Calculations on RbLiPbF6 (space group P-31c) with HSE06 yield a calculated least direct gap of 5.72 eV and a calculated band gap with spin-orbit coupling of 5.72 eV. With r²SCAN+rVV10, we obtain for La4Bi2Te (space group I-42d) a shear modulus of 28 GPa and a Young's modulus of 72 GPa. Calculations on Rb on Sr's site in Sr4Bi2O (space group I4mm) with the study of a defect (r²SCAN+rVV10, against HSE06's band edges) yield a defect's formation energy in mid-gap, under the growth that favours it of 0.04 eV. Calculations on TlCaBr3 (space group Cmcm) with r²SCAN+U, scaled to measurement yield an energy of Mn²⁺'s emission from r2SCAN+U of 2.12 eV. Calculations on BaRh5P2(103) (space group Immm) with the study of adsorption in HSE06 (starting from r²SCAN's structures) yield an adsorption energy of H by HSE06 of -0.82 eV, an adsorption energy of CO by HSE06 of -2.147 eV and an adsorption energy of H less that of CO by HSE06 of 1.33 eV. Calculations on BaOs4Sb12 (space group Im-3) (no spin) with r2SCAN yield a formation energy of -0.2 eV per atom. With r²SCAN+U, we obtain for Zn16W7MoO32 (space group C2) a net magnetic moment of 0.0 μB per atom. Calculations on cubic Laves phase YIr2(331) with PBEsol yield a work function of 3.7 eV. Calculations on Sc5Ge2Te2 (space group Cmce) with r2SCAN yield a calculated band gap of 0.0 eV. With r²SCAN+rVV10, we obtain for Ga2BiSb (space group I-42d) an elongation of the equilibrium shape of 1, a flatness of the equilibrium shape of 1.04, a share of the equilibrium shape on its main form of face of 50 %, a mean surface energy of the equilibrium shape of 0.61 J/m², a formation energy of a 5 nm particle of 0.050 eV per atom and a sphericity of the equilibrium shape of 0.93. With HSE06, we obtain for ordered Mg0.2Cd0.8Te (space group R3m) a calculated band gap of 1.8 eV. With r²SCAN+rVV10, we obtain for ordered In2Se0.5S2.5 (space group Pmmn) a depth of the self-trapped hole's level of 0.82 eV and a hole self-trapping energy of 0.182 eV.